Calculated properties

Q: What does r²SCAN+U give for rhombohedral La7Mo7O30 (R-3) (calculated at 600 K)?
A: The median free path (heat carriers) is 11 nm, the median speed (heat carriers) is 2.4 km/s and the median lifetime (heat carriers) is 3.9 ps.